Computed values

| formula | space group | system | method | remark | result |
|---|---|---|---|---|---|
| cubic Pa₃CrBa₄O₁₂ | #229 | - | r2SCAN | has imaginary modes | min. phonon freq. (imag. as negative) -135 cm⁻¹ |
| tetragonal LaInAs₂O₈ | #82 | at T = 300 K | r2SCAN | - | size of cubic forces relative to harmonic forces in per cent for classical thermal motion 14; Γ_4ph as a percentage of Γ_total for heat-carrying phonons 11; percentage contribution of tunneling to thermal conductivity 18 |
| orthorhombic VZrP | #62 | - | r2SCAN | - | Drude plasma frequency 2.7 eV; RMS Fermi speed 0.32 ×10⁶ m/s; Allen–Dynes logarithmically averaged phonon energy 27 meV; ħω̄_2 30 meV; EPC constant λ × second moment of the phonon energy ⟨ω²⟩ 280 meV²; phonon energy at which the cumulative electron-phonon coupling λ(ω) reaches half its total 27 meV |
| triclinic SrZnMnP₂O₈ | #2 | - | r²SCAN+U and HSE06 | - | highest longitudinal-optic (LO) polar mode frequency 1184 cm⁻¹ |